First-principles data

- P42/mnm MgF2(101) on P-3m1 Mg3Sb2(01-11), fit 2: r2SCAN+rVV10 work of separation 0.246 J/m², shortest distance across 2.04 Å, interface dipole -0.274 eV